formula  case  theory  remark  formation energy from the H-passivated site (charge +1) [eV]
undercoordinated O with one Hf neighbor near the interface of amorphous HfO2 on monolayer WSe2  1.3 Å into the amorphous HfO2 from interface 1, Fermi level at the VBM of monolayer WSe2, against H2 molecules  HISS  one site in one model; includes a wider rearrangement of the stack; not checked against measurements  2.82